Computed values

| Formula | Symmetry | Case | Theory | Volume [Å³ per atom] |
|---|---|---|---|---|
| Co2NiSi6 | P-3m1 | at 8 GPa | GGA-PBEsol | 12 |
| ScInN2 | P4/mmm, no. 123 | - | r²SCAN | 12 |